Calculated properties

Formula & Symmetry & System & Method & Computed largest gap near EF [eV] & Computed ε(lowest unoccupied) − ε(highest occupied) [eV] \\
\hline
Pb4SSeTe2 & R-3m & P_{Se} defect, 1 out of 4 & DFT-HSE06 & 0.597 & 0.000 \\